DFT results

Compound  Space group  Case  Functional  Result  expt.
CALYO (CaYAlO4)  I4mm, no. 107  (110) face  r2SCAN  γ_surf 1.5 J m-2  -
K3Ta3O6(BO3)2  P-62m, no. 189  -  HSE06  computed Eg (direct) 4.39 eV  band gap 4.0 eV (powder, polymerisable complex gel synthesis)